Computed values

* AlY2Zn16 [R3m]: DFT (r2SCAN) average Bader charge of Y 1.61 e, average Bader charge of Zn -0.24 e, average Bader charge of Al 0.54 e
* Ba3GdTiS6 [R-3c]: r2SCAN+rVV10 Bader volume averaged over Ba sites 26.1 Å3, Bader volume averaged over Gd sites 17.7 Å3, Bader volume averaged over Ti sites 9.8 Å3, Bader volume averaged over S sites 29.7 Å3
* Ga3Lu5O [I4/mcm]: DFT (r2SCAN) C11 158 GPa, C12 27.5 GPa, C13 49.4 GPa, C33 136 GPa, C44 71.3 GPa, C66 57.0 GPa
* Ba2Bi2CuF14Mg [C2/c]: DFT (r2SCAN) copper site moment 0.77 μB
* Ba2Na3O6U [C2/m]: r2SCAN+U cell volume per atom 17 A^3/atom
* K3Mn4F12 [Im-3m]: r2SCAN+U 3d-projected local density of states at the Fermi level per eV per manganese atom 0.44, 2p-projected local density of states at the Fermi level per eV per fluorine atom 0.088
* Ce2NpS6Tl3 [C2/m]: r2SCAN+rVV10 total magnetic moment per atom 0.5 μB per atom
* YMg6Cu6 [Immm]: DFT (r2SCAN) lightness in the CIE L*a*b* color space 87, CIE a* 1, b* coordinate in CIELAB colour space 17, metric chroma C*ab 17
* Bi2La6SbSe3 [C2/m]: r2SCAN+rVV10 modulus of the antimony nuclear quadrupole coupling e²Qq/h 24.1 MHz, highest NQR transition frequency for Sb 7.18 MHz
* Sr2Ag4Zn3Sn [P-4m2]: DFT (r2SCAN) closest Ag–Zn contact distance 2.58 Å, closest Ag–Sn contact distance 2.77 Å, closest Sr–Ag contact distance 3.40 Å
* Ba10CuO20Ru4 [I4/m]: DFT (r2SCAN) formation energy -2.3 eV/atom
* Pb5Ge3O11 [P-6]: hybrid DFT (HSE06) calculated energy gap 3.4 eV; vs experiment: Pb5Ge3O11 (P3): band gap = 3.2 eV (single crystal, approximate)
* Dy4Ni13C4 [Cmmm]: DFT (r2SCAN) unscreened intraband plasma energy 2.11 eV, lowest bare plasma energy over all polarisations 1.88 eV, lowest volume plasmon energy Ep 13.98 eV, −ε′/ε″ (633 nm) 0.06, solar absorptivity of the opaque material 44 %, visible light transmittance of a 10 nm film 27 %
* Mo8Ti [C2/m]: DFT (r2SCAN) C44 121 GPa, C55 134 GPa, C66 119 GPa, C15 -16.5 GPa, C25 30.3 GPa, C35 -11.0 GPa
* BaHo4Si5O17 [P21/m]: r2SCAN shifted to the HSE06 gap nb(589 nm) 1.71, refractive index nc at 589 nm 1.73, refractive index along a* (λ = 589 nm) 1.74
* As2BaIrMn [I-4m2]: DFT (r2SCAN) cell volume per atom 22 A^3/atom